{"compound": "Σ9(221)[1-10] STGB in CsCl-type NiAl with Zn substituted for Ni", "system": "solute coverage of 4.06 nm⁻²", "method": "DFT (r2SCAN)", "remark": "a lower structure may exist", "shortest Zn-Ni distance [Å]": 2.42, "shortest Zn-Al distance [Å]": 2.50, "Bader charge of the Zn solute [e]": -0.82, "expansion normal to the boundary, relative to the clean one [Å]": 0.17}